{"formula": "a-InZnO (In:Zn = 1:5)", "case": "O atom (neighbours Zn at 1.96 Å (which has 4 O), Zn at 1.96 Å (4 O), Zn at 2.00 Å (4 O), Zn at 2.08 Å (5 O)), defect-free, quenched sample 5, 1 eV broadening, energy scale calibrated to ZnO's measured peak", "xc": "r2SCAN with half a core hole", "remark": "such values missed their lab check; a learned potential made the glass", "O K-edge absorption onset at a cross section of 0.25 Mb [eV]": 531.99, "E_centroid (O K-edge XAS, 528–548 eV) [eV]": 538.70, "position of the 1st of 2 absorption peaks at the O K edge [eV]": 535.7, "energy of the 2nd of 2 peaks in the O K-edge XANES [eV]": 542.9}
{"formula": "amorphous In-Ga-Zn-O (In:Ga:Zn = 3:1:1)", "case": "O atom (neighbours Zn at 1.87 Å (which has 4 O), Ga at 1.92 Å (6 O), In at 2.03 Å (6 O)), defect-free, quenched sample 8, 1 eV broadening, energy scale calibrated to ZnO's measured peak", "xc": "r2SCAN with a full core hole", "remark": "such values missed their lab check; a learned potential made the glass", "O K-edge absorption onset at a cross section of 0.25 Mb [eV]": 531.90, "E_centroid (O K-edge XAS, 528–548 eV) [eV]": 538.71, "position of the 1st of 4 absorption peaks at the O K edge [eV]": 534.1, "energy of the 2nd of 4 peaks in the O K-edge XANES [eV]": 537.2, "O K-edge XAS peak energy E_peak (3rd of 4) [eV]": 539.5, "oxygen K-edge absorption peak energy (4th of 4 peaks) [eV]": 540.9}
{"formula": "amorphous In-Ga-Zn oxide (In:Ga:Zn = 2:1:3)", "case": "O atom (neighbours Zn at 1.91 Å (which has 4 O), Ga at 1.91 Å (4 O), Zn at 1.96 Å (4 O), In at 2.26 Å (6 O); 2.78 Å from the defect) at an O vacancy (charge 0; the missing O was bonded to 2 In and 1 Zn; nearest metals In at 2.0 Å, Zn at 2.3 Å, In at 2.6 Å, Zn at 2.6 Å and In at 3.0 Å), 1 eV broadening, energy scale calibrated to ZnO's measured peak", "xc": "r2SCAN with a full core hole", "remark": "such values missed their lab check; a learned potential made the glass; it may ionize in a larger cell", "O K-edge absorption onset at a cross section of 0.25 Mb [eV]": 532.30, "E_centroid (O K-edge XAS, 528–548 eV) [eV]": 538.84, "position of the 1st of 3 absorption peaks at the O K edge [eV]": 534.6, "energy of the 2nd of 3 peaks in the O K-edge XANES [eV]": 537.4, "O K-edge XAS peak energy E_peak (3rd of 3) [eV]": 545.4}
{"formula": "low-density a-InGaZnO4 (ρ = 5.53 g/cm³)", "case": "O atom (neighbours In at 2.08 Å (which has 6 O), In at 2.12 Å (5 O), In at 2.22 Å (6 O)), defect-free, quenched sample 5, 1 eV broadening, energy scale calibrated to ZnO's measured peak", "xc": "r2SCAN with half a core hole", "remark": "such values missed their lab check; a learned potential made the glass", "O K-edge absorption onset at a cross section of 0.25 Mb [eV]": 531.02, "E_centroid (O K-edge XAS, 528–548 eV) [eV]": 538.35, "position of the 1st of 3 absorption peaks at the O K edge [eV]": 532.9, "energy of the 2nd of 3 peaks in the O K-edge XANES [eV]": 540.6, "O K-edge XAS peak energy E_peak (3rd of 3) [eV]": 544.2}
{"formula": "a-GaZnO (Ga:Zn = 5:1)", "case": "mean spectrum of 8 random O atoms, defect-free, quenched sample 7, 1 eV broadening, energy scale calibrated to ZnO's measured peak", "xc": "LAK with a full core hole on r2SCAN geometries", "remark": "such values missed their lab check; a learned potential made the glass", "O K-edge absorption onset at a cross section of 0.25 Mb [eV]": 532.59, "E_centroid (O K-edge XAS, 528–548 eV) [eV]": 538.98, "position of the 1st of 2 absorption peaks at the O K edge [eV]": 535.0, "energy of the 2nd of 2 peaks in the O K-edge XANES [eV]": 538.0}
{"formula": "amorphous In-Ga-Zn-O (In:Ga:Zn = 2:3:1)", "case": "O atom (neighbours Ga at 1.91 Å (which has 4 O), Zn at 2.08 Å (4 O), In at 2.25 Å (5 O), In at 2.31 Å (5 O); 2.26 Å from the defect) at an O vacancy (charge +2; the missing O was bonded to 1 In and 2 Ga; nearest metals In at 2.2 Å, Ga at 2.2 Å, Ga at 2.3 Å, In at 3.4 Å and Zn at 3.4 Å), 1 eV broadening, energy scale calibrated to ZnO's measured peak", "xc": "r2SCAN with a full core hole", "remark": "such values missed their lab check; a learned potential made the glass", "O K-edge absorption onset at a cross section of 0.25 Mb [eV]": 531.84, "E_centroid (O K-edge XAS, 528–548 eV) [eV]": 538.20, "position of the 1st of 2 absorption peaks at the O K edge [eV]": 534.5, "energy of the 2nd of 2 peaks in the O K-edge XANES [eV]": 538.2}
{"formula": "a-GaZnO (Ga:Zn = 1:1)", "case": "mean spectrum of 8 random O atoms, defect-free, quenched sample 8, 1 eV broadening, energy scale calibrated to ZnO's measured peak", "xc": "r2SCAN with a full core hole", "remark": "such values missed their lab check; a learned potential made the glass", "O K-edge absorption onset at a cross section of 0.25 Mb [eV]": 532.54, "E_centroid (O K-edge XAS, 528–548 eV) [eV]": 538.54, "position of the only O K-edge absorption peak [eV]": 534.8}
{"formula": "a-InGaO (In:Ga = 1:5)", "case": "O atom (neighbours Ga at 1.86 Å (which has 4 O), Ga at 1.91 Å (5 O), In at 2.14 Å (6 O); 3.73 Å from the defect) at an O vacancy (charge +2; the missing O was bonded to 1 In and 2 Ga; nearest metals Ga at 2.5 Å, In at 2.7 Å, In at 3.4 Å, Ga at 3.6 Å and Ga at 3.7 Å), 1 eV broadening, energy scale calibrated to ZnO's measured peak", "xc": "LAK with a full core hole on r2SCAN geometries", "remark": "such values missed their lab check; a learned potential made the glass; includes a lasting rearrangement of the glass", "O K-edge absorption onset at a cross section of 0.25 Mb [eV]": 532.10, "E_centroid (O K-edge XAS, 528–548 eV) [eV]": 538.67, "position of the 1st of 3 absorption peaks at the O K edge [eV]": 533.7, "energy of the 2nd of 3 peaks in the O K-edge XANES [eV]": 536.2, "O K-edge XAS peak energy E_peak (3rd of 3) [eV]": 539.2}
{"formula": "amorphous In-Ga-Zn-O (In:Ga:Zn = 1:4:1)", "case": "O atom (of a hydroxyl; neighbours Zn at 2.01 Å (which has 4 O), In at 2.27 Å (5 O), In at 2.62 Å (7 O); H at 0.970 Å; 0.97 Å from the defect) at interstitial H (charge +1; as a hydroxyl; nearest metals Zn at 2.4 Å, In at 2.7 Å, In at 2.8 Å, Zn at 2.9 Å and Ga at 3.2 Å), 1 eV broadening, energy scale calibrated to ZnO's measured peak", "xc": "r2SCAN with half a core hole", "remark": "such values missed their lab check; a learned potential made the glass", "O K-edge absorption onset at a cross section of 0.25 Mb [eV]": 533.57, "E_centroid (O K-edge XAS, 528–548 eV) [eV]": 539.63, "position of the 1st of 2 absorption peaks at the O K edge [eV]": 536.3, "energy of the 2nd of 2 peaks in the O K-edge XANES [eV]": 538.7}
{"formula": "amorphous In-Ga-Zn-O (In:Ga:Zn = 3:1:2)", "case": "O atom (neighbours Zn at 1.92 Å (which has 4 O), Ga at 2.06 Å (5 O), In at 2.11 Å (6 O), In at 2.12 Å (6 O)), defect-free, quenched sample 7, 1 eV broadening, energy scale calibrated to ZnO's measured peak", "xc": "LAK with a full core hole on r2SCAN geometries", "remark": "such values missed their lab check; a learned potential made the glass", "O K-edge absorption onset at a cross section of 0.25 Mb [eV]": 532.11, "E_centroid (O K-edge XAS, 528–548 eV) [eV]": 538.93, "position of the 1st of 3 absorption peaks at the O K edge [eV]": 533.7, "energy of the 2nd of 3 peaks in the O K-edge XANES [eV]": 538.8, "O K-edge XAS peak energy E_peak (3rd of 3) [eV]": 546.0}
{"formula": "a-InZnO (In:Zn = 2:1)", "case": "O atom (of a hydroxyl; neighbours In at 2.19 Å (which has 6 O), In at 2.22 Å (6 O), In at 2.25 Å (6 O); H at 1.012 Å; 1.01 Å from the defect) at interstitial H (charge +1; as a hydroxyl; nearest metals In at 2.6 Å, In at 2.7 Å, In at 2.8 Å, In at 2.9 Å and In at 3.0 Å), 1 eV broadening, energy scale calibrated to ZnO's measured peak", "xc": "r2SCAN with a full core hole", "remark": "such values missed their lab check; a learned potential made the glass", "O K-edge absorption onset at a cross section of 0.25 Mb [eV]": 533.21, "E_centroid (O K-edge XAS, 528–548 eV) [eV]": 539.61, "position of the 1st of 2 absorption peaks at the O K edge [eV]": 534.9, "energy of the 2nd of 2 peaks in the O K-edge XANES [eV]": 539.0}
{"formula": "a-InZnO (In:Zn = 5:1)", "case": "O atom (neighbours Zn at 1.90 Å (which has 4 O), In at 2.09 Å (6 O), In at 2.22 Å (6 O)), defect-free, quenched sample 6, 1 eV broadening, energy scale calibrated to ZnO's measured peak", "xc": "r2SCAN with half a core hole", "remark": "such values missed their lab check; a learned potential made the glass", "O K-edge absorption onset at a cross section of 0.25 Mb [eV]": 530.97, "E_centroid (O K-edge XAS, 528–548 eV) [eV]": 538.21, "position of the 1st of 3 absorption peaks at the O K edge [eV]": 533.0, "energy of the 2nd of 3 peaks in the O K-edge XANES [eV]": 536.6, "O K-edge XAS peak energy E_peak (3rd of 3) [eV]": 538.9}
{"formula": "a-GaZnO (Ga:Zn = 2:1)", "case": "O atom (neighbours Ga at 1.92 Å (which has 4 O), Zn at 1.94 Å (4 O), Zn at 2.00 Å (4 O), Zn at 2.16 Å (4 O)), defect-free, quenched sample 4, 1 eV broadening, energy scale calibrated to ZnO's measured peak", "xc": "LAK with a full core hole on r2SCAN geometries", "remark": "such values missed their lab check; a learned potential made the glass", "O K-edge absorption onset at a cross section of 0.25 Mb [eV]": 532.28, "E_centroid (O K-edge XAS, 528–548 eV) [eV]": 538.73, "position of the 1st of 4 absorption peaks at the O K edge [eV]": 534.8, "energy of the 2nd of 4 peaks in the O K-edge XANES [eV]": 537.7, "O K-edge XAS peak energy E_peak (3rd of 4) [eV]": 541.7, "oxygen K-edge absorption peak energy (4th of 4 peaks) [eV]": 544.8}